Ca₂BiAt (R3̄m); r²SCAN shifted to the HSE06 gap+SOC; refractive index at 589 nm (across c): 3.36; refractive index at 589 nm (along c): 3.32
Rb₂(N₃)I (P4/mbm); r²SCAN+rVV10 shifted to the HSE06 gap; refractive index at 589 nm (across c): 1.88; refractive index at 589 nm (along c): 1.67
C5H5BrCuIN2 (P21/c); r²SCAN+rVV10 shifted to the HSE06 gap; refractive index at 589 nm (along b): 1.97; refractive index at 589 nm (at 11° from a): 2.03; refractive index at 589 nm (at 18° from c): 2.16
MnV4S8 (P63/mmc); r²SCAN shifted to the HSE06 gap; refractive index at 589 nm (across c): 3.91; refractive index at 589 nm (along c): 3.59
CsNiI3 (P63/mmc); r²SCAN+U+rVV10 shifted to the HSE06 gap; refractive index at 589 nm (across c): 2.20; refractive index at 589 nm (along c): 2.22
Rb₂KPaO₄ (P2/m); r²SCAN shifted to the HSE06 gap; refractive index at 589 nm (at 54° from a): 1.75; refractive index at 589 nm (along b): 1.82; refractive index at 589 nm (at 33° from c): 1.87
Sr6Fe5O15 (P1); r²SCAN+U shifted to the HSE06 gap; refractive index at 589 nm (at 40° from a): 2.14; refractive index at 589 nm (at 32° from c): 2.22; refractive index at 589 nm (at 46° from b): 2.60
RbVBr₃ (P6₃cm); r²SCAN+U+rVV10 shifted to the HSE06 gap; refractive index at 589 nm (across c): 1.85; refractive index at 589 nm (along c): 1.90